Simulation summary

crystal & space group & system & functional & remark & result & expt. \\
\hline
N2 Ta1 Ti1 & P6̄m2 & at 4 GPa & optB88-vdW & - & computed band gap 0.0 eV & - \\
antifluorite Li₂Te & Fm3̄m & - & DFT (PBEsol) & - & lattice parameter a 6.447 angstrom; D_calc 3.507 g/cc; mean nearest-neighbor separation 2.792 angstrom; minimum first-shell distance around Li 2.792 angstrom; longest Li bond length in the first coordination shell 2.792 angstrom & a = 6.5 Å (fluorite, X-ray diffraction), density 3.39 g/cm³ (fluorite, X-ray) \\
3C-SiC & F-43m & - & DFT (PBEsol) & - & E_f -0.3 eV atom⁻¹ & formation enthalpy -65.3 kJ/mol, or -0.338 eV/atom (cubic, beta, 298.15 K) \\
Na1 S2 V1 & C2/m & +4.5% biaxial strain in the (001) plane & DFT (PBEsol) & - & longest S bond length in the first coordination shell 2.469 angstrom; relative change in the (001) interplanar spacing -3.383 % & - \\
Ag2 Ge1 Mg1 Te4 & I4̄ & - & DFT (PBEsol) & - & E_f -0.2 eV atom⁻¹ & - \\
Bi1 K1 Mg1 & P4/nmm & - & DFT (PBEsol) & without LO-TO splitting & highest-frequency Γ mode without LO–TO splitting 249 cm⁻¹ & - \\
hcp Ag & P6₃/mmc & +1.5% biaxial strain in the (11-20) plane & DFT (r2SCAN) & - & near-Fermi-level density of states (DOS, window half-width ≈ 0.2 eV) 0.275 states/eV per atom; average Fermi velocity 13.98 10⁵ m/s & - \\
Co3 Pt1 Si8 & C2/m & - & PET-OMat-S (machine-learned potential) & - & E_f -0.5 eV atom⁻¹ & - \\